Computed values

- Cu2Se (space group C2/c), element: Cu, temperature: 600, vacancies: 0: PET-MAD corrected by r²SCAN, by classical dynamics Ea for Cu diffusion (perfect lattice, DFT-corrected MLIP-MD) 0.22 eV